First-principles data

Rb2InSbTe4 (space group P2/m)
functional: PET-MAD-S 1.6 (machine-learned potential)
K0: 28 GPa

GeO2 (space group Ima2), +1% uniaxial strain along [100]
functional: r2SCAN meta-GGA
energy difference ΔE with respect to the unstrained lattice: 0.298 meV/atom
tension-positive uniaxial stress: 0.513 GPa

tetragonal ZrHfGe2O8 (space group I-4m2, no. 119)
functional: r2SCAN+D3(BJ)-ATM
formation energy: -2.82 eV/atom

tetragonal La2CaGeO (space group P4/mmm, no. 123)
functional: DFT (PBEsol)
elastic tensor component C33: 120.9 GPa
elastic tensor component C44: 40.17 GPa
polarization-averaged intraband plasma energy: 4.072 eV
basal-plane Drude plasma energy ħω_p: 4.078 eV
free-carrier plasma energy in the c direction: 4.062 eV
ρ × λ (directional average): 13.09 10⁻¹⁶ Ω m²

tetragonal ordered Sc0.5Al0.5N (space group P4/mmm, no. 123), under biaxial strain of +1.6% in the (001) plane
functional: r2SCAN meta-GGA
remark: without LO-TO splitting
ω_max(Γ): 665 cm^-1

monoclinic Zn6S2Te3Se (space group Cm, no. 8)
functional: PET-MAD-S 1.6 (machine-learned potential)
remark: without LO-TO splitting
ω_max(Γ): 300 cm^-1

triclinic GaInZnTe2S2 (space group P1, no. 1)
functional: DFT (PBEsol)
remark: without LO-TO splitting
ω_max(Γ): 318 cm^-1

tetragonal sodium rhenium oxide (Na3ReO4) (space group I-42m, no. 121)
functional: DFT-LDA
hole conductivity effective mass (directional harmonic mean): 4.843 m_e
G_Hill: 22.69 GPa
VRH Young's modulus: 59.55 GPa
elastic tensor component C11: 139.1 GPa
elastic tensor component C12: 44.76 GPa

GaTa2C MAX phase (space group P63/mmc, no. 194), under biaxial strain of -2.4% in the (0001) plane
functional: r2SCAN+rVV10
cell volume per atom: 13.7 Å³ per atom

tetragonal ZnCs2Cl2Br2 (space group I4/mmm, no. 139)
functional: DFT (PBEsol)
calculated E_gap: 2.92 eV

monoclinic Hg4Mg2Se5S (space group Cm, no. 8), under biaxial strain of +1.5% in the (100) plane
functional: BEEF-vdW
calculated E_gap: 0.20 eV

monoclinic ordered Sn0.25Si0.375Ge0.375 (space group Pm, no. 6)
functional: DFT-LDA
cell volume per atom: 24.0 Å³ per atom

trigonal intermetallic CoIr5Ni3 (space group P31m, no. 157)
functional: PET-OMat-S (machine-learned potential)
cell volume per atom: 13.1 Å³ per atom

hexagonal intermetallic ZrCuAl (space group P-6m2, no. 187)
functional: DFT (PBEsol)
bulk resistivity at room temperature: 61.2 μΩ·cm

tetragonal intermetallic TaNi2Ag (space group P4/mmm, no. 123)
functional: HSE06 hybrid DFT
density of states within about 0.2 eV of the Fermi energy: 0.574 states/eV per atom
average vF: 3.508 10⁵ m/s

rhombohedral LiYSTe (space group R-3m, no. 166)
functional: r2SCAN meta-GGA
average electron effective mass: 1.24 m_e